Calculated properties

[GGA-PBEsol] Cs₂PdI₆ (I4/mmm) (remark: doubtful: the gap is so narrow that the bands may be inverted): hole effective mass (harmonic mean over directions) = 0.965 m_0
[PW91] ScFeRh (Imma) (remark: doubtful: it includes the strain energy of another functional's geometry): formation enthalpy = -0.56 eV/atom